First-principles data

| Formula | System | Theory | Remark | Ea from the adsorbed reactant [eV] | Activation barrier for the back reaction starting from separately adsorbed products [eV] | ETS − E(gas-phase reactant) [eV] |
|---|---|---|---|---|---|---|
| elementary step CH₃CH₂OH* → CH₃CHOH* + H* on EtCp-covered Ru(0001) (1.9 EtCp nm⁻²) | 1.59 nm² cell | optB88-vdW//rev-vdW-DF2 | the same calculation in rev-vdW-DF2 missed its lab check on clean surfaces' barriers | 1.07 | 1.16 | 0.32 |